Simulation summary

With MACE-MPA-0 (machine-learned potential), we obtain for orthorhombic CsInZnSe2 [Cmme] a volume of 37 Å³/atom.